Computed values

InBSb2 in P-4m2, -1% biaxial strain in the (001) plane; DFT (PBE); V/N 26.1 Å³/atom
Au3Pd2Cu2Al2 in P3m1, No. 156, +1.5% uniaxial strain along [0001]; SevenNet-0 (machine-learned potential); E_strain 0.870 meV atom⁻¹; σ (uniaxial, tension positive) 1.203 GPa
ordered Cd0.25Zn0.75O in P-4m2, No. 115; LAK; V/N 13.4 Å³/atom
Zr2TiTaSi8 in P2, No. 3, +2.25% shear strain between [100] and [010]; DFT (PBEsol); mean NN distance 2.562 angstrom; shortest Zr–X distance (X in the first shell) 2.639 angstrom; maximum first-shell bond length around zirconium 2.895 angstrom
rock-salt MgS; DFT (PBE); cell parameter a 5.224 angstrom; ρ 2.627 g cm⁻³; mean NN distance 2.612 angstrom; shortest Mg–X distance (X in the first shell) 2.612 angstrom; maximum first-shell bond length around magnesium 2.612 angstrom; vs experiment: a = 5.2 Å (cubic, 298 K), density = 2.68 g/cm³ (cubic, theoretical density)
LiPtIn2 in Fm-3m, No. 225; DFT (PBEsol); V/N 17.2 Å³/atom
WSe3 in Pm-3m, No. 221; DFT (PBEsol) (remark: without LO-TO splitting); highest phonon wavenumber at q = 0 (without LO–TO splitting) 249 cm-1
SnC2O6 in C2; r2SCAN meta-GGA (remark: doubtful: it includes the strain energy of another functional's geometry); formation energy -1.17 eV/atom